Calculated properties

[transition-state theory on RPBE//r2SCAN+rVV10] uncovered (0001) surface of beta-phase Si3N4, etch step *Si + *NH2 + HBr(g) → *Si-Br + NH3(g) (HBr turning NH2 into NH3; once the site has reacted with 2 HBr), supercell cross-section 1.50 nm² (remark: not checked against measurements; the surface is metastable, as it has a lower form): base-10 logarithm of the reaction rate in s⁻¹ per unoccupied site, starting from the gaseous reactant at 1 Torr and 250 °C = -2.1, base-10 logarithm of the reaction rate in s⁻¹ per unoccupied site, starting from the gaseous reactant at 1 Torr and 600 °C = 0.0, log₁₀[k(25 °C)/s⁻¹] for reaction from the adsorbed complex = 1.8, log₁₀[k(250 °C)/s⁻¹] for reaction from the adsorbed complex = 6.6
[transition-state theory on HSE06-D3(BJ)//r2SCAN+rVV10] (110) surface of CuCl, ligand transfer Cl* + Zn(CH3)2 → CH3* + ZnCl(CH3), which hands CH3 to a top Cu atom (originally bonded to 3 Cl), 1.60 nm^2 surface supercell (remark: r2SCAN+rVV10 missed its lab check on barriers; a lower path may exist; the products lie above the transition state; the whole slab distorted, so it may not be the real surface): log10 of the rate per vacant site in s⁻¹ for barrier crossing from the gas phase, 1 Torr and 150 °C = -2.4, log10 of the rate per vacant site in s⁻¹ for barrier crossing from the gas phase, 1 Torr and 250 °C = -1.7, log10 of the rate per vacant site in s⁻¹ for barrier crossing from the gas phase, 1 Torr and 350 °C = -1.2, log10 of the rate coefficient in s⁻¹ for crossing the activation barrier from the adsorbed state, 150 °C = 5.1, log10 of the rate coefficient in s⁻¹ for crossing the activation barrier from the adsorbed state, 250 °C = 6.7, log10 of the rate coefficient in s⁻¹ for crossing the activation barrier from the adsorbed state, 350 °C = 7.9
[transition-state theory on HSE06-D3(BJ)//r2SCAN+rVV10 with a ωB97M-V cluster correction] amorphous SiO2 with 4.1 F per nm², etch step (*O)3SiF + HCl(g) → (*O)2SiClF + *OH (HCl breaking the Si-O back bond), at the Si that starts bonded to F at 1.56, O at 1.61, O at 1.62 and O at 1.64 Å, whose 1.64 Å bond breaks, 1.45 nm² cell (remark: r2SCAN+rVV10 missed its lab check on barriers; one patch of a glass that a learned potential made; one site of one small amorphous model; the surface is metastable, as it has a lower form): base-10 logarithm of the reaction rate in s⁻¹ per unoccupied site, starting from the gaseous reactant at 1 Torr and 25 °C = -20.5, base-10 logarithm of the reaction rate in s⁻¹ per unoccupied site, starting from the gaseous reactant at 1 Torr and 250 °C = -10.7, base-10 logarithm of the reaction rate in s⁻¹ per unoccupied site, starting from the gaseous reactant at 1 Torr and 600 °C = -5.4, log₁₀[k(25 °C)/s⁻¹] for reaction from the adsorbed complex = -16.1, log₁₀[k(250 °C)/s⁻¹] for reaction from the adsorbed complex = -4.5, log₁₀[k(600 °C)/s⁻¹] for reaction from the adsorbed complex = 1.6
[transition-state theory on HSE06-D3(BJ)//r2SCAN+rVV10] clean AlAs(110), reaction As(CH3)3(g) → As(CH3)2* + CH3* (dissociative adsorption; As(CH3)2 goes to the As atom and CH3 to the Al atom) at two bonded surface atoms (bare Al and bare As), 1.36 nm² cell (remark: r2SCAN+rVV10 missed its lab check on barriers): base-10 logarithm of the forward reaction rate (s⁻¹ per vacant site) for the gaseous reactant at 1 Torr and 400 °C = -3.7, base-10 logarithm of the forward reaction rate (s⁻¹ per vacant site) for the gaseous reactant at 1 Torr and 550 °C = -2.8, base-10 logarithm of the forward reaction rate (s⁻¹ per vacant site) for the gaseous reactant at 1 Torr and 700 °C = -2.1, log10(k_f/s⁻¹) at 400 °C starting from the adsorbed pre-reaction complex = -2.9, log10(k_f/s⁻¹) at 550 °C starting from the adsorbed pre-reaction complex = 0.0, log10(k_f/s⁻¹) at 700 °C starting from the adsorbed pre-reaction complex = 2.1